DFT results

* NiMoSrP2 (space group I-4m2, No. 119): r2SCAN imaginary dielectric function ε2 (interband only) at 0.5 eV 15, imaginary dielectric function ε2 (interband only) at 0.75 eV 19, imaginary dielectric function ε2 (interband only) at 1 eV 18, imaginary dielectric function ε2 (interband only) at 1.25 eV 19, imaginary dielectric function ε2 (interband only) at 1.5 eV 15, imaginary dielectric function ε2 (interband only) at 2 eV 14
* ScMg8Pt6 (space group R-3): r2SCAN imaginary dielectric function ε2 (interband only) at 0.5 eV 91, imaginary dielectric function ε2 (interband only) at 0.75 eV 50, imaginary dielectric function ε2 (interband only) at 1 eV 26, imaginary dielectric function ε2 (interband only) at 1.25 eV 22, imaginary dielectric function ε2 (interband only) at 1.5 eV 18, imaginary dielectric function ε2 (interband only) at 2 eV 12
* Rh3Sc2Y (space group P4/mmm, No. 123): r2SCAN imaginary dielectric function ε2 (interband only) at 3 eV 7.0, imaginary dielectric function ε2 (interband only) at 5 eV 12
* PaHSeBr (space group R3m): r2SCAN+rVV10 imaginary dielectric function ε2 (interband only) at 0.5 eV 5.8, imaginary dielectric function ε2 (interband only) at 0.75 eV 3.0, imaginary dielectric function ε2 (interband only) at 1 eV 2.0, imaginary dielectric function ε2 (interband only) at 1.25 eV 1.5, imaginary dielectric function ε2 (interband only) at 1.5 eV 1.0, imaginary dielectric function ε2 (interband only) at 2 eV 0.14
* Mn4CrTa5 (space group P4/mmm, No. 123): r2SCAN imaginary dielectric function ε2 (interband only) at 0.5 eV 13, imaginary dielectric function ε2 (interband only) at 0.75 eV 18, imaginary dielectric function ε2 (interband only) at 1 eV 20, imaginary dielectric function ε2 (interband only) at 1.25 eV 22, imaginary dielectric function ε2 (interband only) at 1.5 eV 25, imaginary dielectric function ε2 (interband only) at 2 eV 31
* Mo2Sc5C7 (space group Cmmm, No. 65): r2SCAN imaginary dielectric function ε2 (interband only) at 0.5 eV 22, imaginary dielectric function ε2 (interband only) at 0.75 eV 17, imaginary dielectric function ε2 (interband only) at 1 eV 17, imaginary dielectric function ε2 (interband only) at 1.25 eV 19, imaginary dielectric function ε2 (interband only) at 1.5 eV 17, imaginary dielectric function ε2 (interband only) at 2 eV 14
* Al3Au4Zr (space group R-3m, No. 166): r2SCAN imaginary dielectric function ε2 (interband only) at 0.5 eV 67, imaginary dielectric function ε2 (interband only) at 0.75 eV 62, imaginary dielectric function ε2 (interband only) at 1 eV 40, imaginary dielectric function ε2 (interband only) at 1.25 eV 35, imaginary dielectric function ε2 (interband only) at 1.5 eV 32, imaginary dielectric function ε2 (interband only) at 2 eV 26
* Lu (space group R-3m, No. 166): r2SCAN imaginary dielectric function ε2 (interband only) at 0.5 eV 51, imaginary dielectric function ε2 (interband only) at 0.75 eV 32, imaginary dielectric function ε2 (interband only) at 1 eV 25, imaginary dielectric function ε2 (interband only) at 1.25 eV 21, imaginary dielectric function ε2 (interband only) at 1.5 eV 23, imaginary dielectric function ε2 (interband only) at 2 eV 18
* PtIn4 (space group I4/mmm): r2SCAN imaginary dielectric function ε2 (interband only) at 3 eV 9.7, imaginary dielectric function ε2 (interband only) at 5 eV 4.9
* RhFe15 (space group Pm-3m, No. 221): r2SCAN imaginary dielectric function ε2 (interband only) at 3 eV 15, imaginary dielectric function ε2 (interband only) at 5 eV 6.5
* GaZn2Cr (space group P4/mmm, No. 123): r2SCAN imaginary dielectric function ε2 (interband only) at 3 eV 17, imaginary dielectric function ε2 (interband only) at 5 eV 8.4
* ZnAgSr2 (space group P2_1/m, No. 11): r2SCAN imaginary dielectric function ε2 (interband only) at 3 eV 3.9, imaginary dielectric function ε2 (interband only) at 5 eV 2.3
* RuCoP (space group F-43m, No. 216): r2SCAN imaginary dielectric function ε2 (interband only) at 3 eV 11, imaginary dielectric function ε2 (interband only) at 5 eV 9.3
* Co2CrMo (space group P4/mmm, No. 123): r2SCAN imaginary dielectric function ε2 (interband only) at 3 eV 28, imaginary dielectric function ε2 (interband only) at 5 eV 7.9
* La4Sn (space group Imma): r2SCAN imaginary dielectric function ε2 (interband only) at 3 eV 13, imaginary dielectric function ε2 (interband only) at 5 eV 5.7
* Nb2Rh3In (space group P4/mmm): r2SCAN imaginary dielectric function ε2 (interband only) at 0.5 eV 47, imaginary dielectric function ε2 (interband only) at 0.75 eV 42, imaginary dielectric function ε2 (interband only) at 1 eV 39, imaginary dielectric function ε2 (interband only) at 1.25 eV 28, imaginary dielectric function ε2 (interband only) at 1.5 eV 25, imaginary dielectric function ε2 (interband only) at 2 eV 31
* Rh5NbMg4 (space group P4/mmm, No. 123): r2SCAN imaginary dielectric function ε2 (interband only) at 0.5 eV 94, imaginary dielectric function ε2 (interband only) at 0.75 eV 54, imaginary dielectric function ε2 (interband only) at 1 eV 31, imaginary dielectric function ε2 (interband only) at 1.25 eV 28, imaginary dielectric function ε2 (interband only) at 1.5 eV 21, imaginary dielectric function ε2 (interband only) at 2 eV 16
* CrSnO2 (space group R-3m): r2SCAN+U imaginary dielectric function ε2 (interband only) at 3 eV 3.0, imaginary dielectric function ε2 (interband only) at 5 eV 4.5
* BaSrPdIn (space group R3m): r2SCAN+rVV10 imaginary dielectric function ε2 (interband only) at 0.5 eV 39, imaginary dielectric function ε2 (interband only) at 0.75 eV 31, imaginary dielectric function ε2 (interband only) at 1 eV 31, imaginary dielectric function ε2 (interband only) at 1.25 eV 20, imaginary dielectric function ε2 (interband only) at 1.5 eV 16, imaginary dielectric function ε2 (interband only) at 2 eV 7.1
* Pd4Sb (space group Cmmm): r2SCAN imaginary dielectric function ε2 (interband only) at 0.5 eV 42, imaginary dielectric function ε2 (interband only) at 0.75 eV 41, imaginary dielectric function ε2 (interband only) at 1 eV 30, imaginary dielectric function ε2 (interband only) at 1.25 eV 23, imaginary dielectric function ε2 (interband only) at 1.5 eV 21, imaginary dielectric function ε2 (interband only) at 2 eV 16
* SnCo2Ge (space group P2_1/c, No. 14): r2SCAN imaginary dielectric function ε2 (interband only) at 0.5 eV 37, imaginary dielectric function ε2 (interband only) at 0.75 eV 30, imaginary dielectric function ε2 (interband only) at 1 eV 26, imaginary dielectric function ε2 (interband only) at 1.25 eV 25, imaginary dielectric function ε2 (interband only) at 1.5 eV 22, imaginary dielectric function ε2 (interband only) at 2 eV 15
* In5ZnBa6 (space group Cmmm, No. 65): r2SCAN imaginary dielectric function ε2 (interband only) at 0.5 eV 44, imaginary dielectric function ε2 (interband only) at 0.75 eV 27, imaginary dielectric function ε2 (interband only) at 1 eV 23, imaginary dielectric function ε2 (interband only) at 1.25 eV 18, imaginary dielectric function ε2 (interband only) at 1.5 eV 21, imaginary dielectric function ε2 (interband only) at 2 eV 16
* Zn2AgPd2 (space group P4/mbm, No. 127): r2SCAN imaginary dielectric function ε2 (interband only) at 3 eV 9.9, imaginary dielectric function ε2 (interband only) at 5 eV 4.0
* Ni15TiSi4 (space group P4/mmm, No. 123): r2SCAN imaginary dielectric function ε2 (interband only) at 0.5 eV 30, imaginary dielectric function ε2 (interband only) at 0.75 eV 52, imaginary dielectric function ε2 (interband only) at 1 eV 53, imaginary dielectric function ε2 (interband only) at 1.25 eV 63, imaginary dielectric function ε2 (interband only) at 1.5 eV 57, imaginary dielectric function ε2 (interband only) at 2 eV 32
* GaZnMg4 (space group R-3m, No. 166): r2SCAN imaginary dielectric function ε2 (interband only) at 0.5 eV 73, imaginary dielectric function ε2 (interband only) at 0.75 eV 54, imaginary dielectric function ε2 (interband only) at 1 eV 24, imaginary dielectric function ε2 (interband only) at 1.25 eV 11, imaginary dielectric function ε2 (interband only) at 1.5 eV 5.3, imaginary dielectric function ε2 (interband only) at 2 eV 3.8
* RhCo3 (space group Pm-3m, No. 221): r2SCAN imaginary dielectric function ε2 (interband only) at 3 eV 15, imaginary dielectric function ε2 (interband only) at 5 eV 5.5
* Sn2Al2Ca3 (space group Immm, No. 71): r2SCAN imaginary dielectric function ε2 (interband only) at 3 eV 15, imaginary dielectric function ε2 (interband only) at 5 eV 5.7
* HgCu2GeTe2Se2 (space group Fmm2, No. 42): r2SCAN+rVV10 imaginary dielectric function ε2 (interband only) at 0.5 eV 5.4, imaginary dielectric function ε2 (interband only) at 0.75 eV 5.7, imaginary dielectric function ε2 (interband only) at 1 eV 7.3, imaginary dielectric function ε2 (interband only) at 1.25 eV 8.6, imaginary dielectric function ε2 (interband only) at 1.5 eV 11, imaginary dielectric function ε2 (interband only) at 2 eV 7.4
* Ga4AuNiY2 (space group Amm2, No. 38): r2SCAN imaginary dielectric function ε2 (interband only) at 3 eV 16, imaginary dielectric function ε2 (interband only) at 5 eV 9.5
* Al3Ag2Eu (space group P6/mmm, No. 191): r2SCAN imaginary dielectric function ε2 (interband only) at 3 eV 14, imaginary dielectric function ε2 (interband only) at 5 eV 5.4
* LaHfCu10 (space group Pmmm): r2SCAN imaginary dielectric function ε2 (interband only) at 0.5 eV 102, imaginary dielectric function ε2 (interband only) at 0.75 eV 63, imaginary dielectric function ε2 (interband only) at 1 eV 38, imaginary dielectric function ε2 (interband only) at 1.25 eV 23, imaginary dielectric function ε2 (interband only) at 1.5 eV 15, imaginary dielectric function ε2 (interband only) at 2 eV 12
* PbLa3C (space group Pm-3m, No. 221): r2SCAN imaginary dielectric function ε2 (interband only) at 0.5 eV 5.9, imaginary dielectric function ε2 (interband only) at 0.75 eV 21, imaginary dielectric function ε2 (interband only) at 1 eV 32, imaginary dielectric function ε2 (interband only) at 1.25 eV 15, imaginary dielectric function ε2 (interband only) at 1.5 eV 13, imaginary dielectric function ε2 (interband only) at 2 eV 13